Computed values

Crystal, System, Theory, Remark, Result
RhH2F4 + H2 → RhH3F3 + HF (gas-phase protonolysis), -, ωB97X-D3(BJ), "a species has a lower, rearranged form; a species is a high-lying quartet, not what would really form", entropy change of the reaction at 298 K and 1 bar 28.6 J/(mol K); ΔZPVE from reactants to products 17.9 kJ mol⁻¹
reaction Cu(Me-amd)* → Cu(CH3NC(CH3)NCH2)* + H* on Al-terminated θ-CuAl2(001) precovered with 15.7 Al per nm², "1.46 nm² cell, Me-amd: N,N'-dimethylacetamidinate", harmonic transition-state theory on rev-vdW-DF2, "this method missed its lab check on clean surfaces' barriers; the surface itself rearranges; no saddle was found on the path; may be too fast, as any rise to the separated fragments isn't counted", log10 of the reactive sticking probability at 300 °C 0.0
zincblende GaSb, "O_Sb defect, in its lowest form at each charge", DD-r2SCAN, not checked against measurements, "lowest eigenvalue of the elastic dipole tensor in charge state +1, with the Fermi level at the VBM (positive for lattice expansion) -11.8 eV; second-largest principal value of the elastic dipole tensor P_ij at q = +1 with the Fermi level at the valence band edge (positive sign for expansion) -11.8 eV; largest principal value of the elastic dipole tensor in charge state +1 with the Fermi level at the VBM (positive for lattice expansion) 0.8 eV"
F dopant at the O site of amorphous Ga-Zn-O with cation ratio Ga:Zn = 5:1, "at an O site originally bonded to Ga at 1.84 Å, Ga at 1.88 Å, Ga at 1.90 Å, Fermi level at the conduction band minimum, against ½F2 and ½O2", hybrid DFT (HSE06), a learned potential made the glass; not checked against measurements; one site in one model, E^f (q = +1) 0.27 eV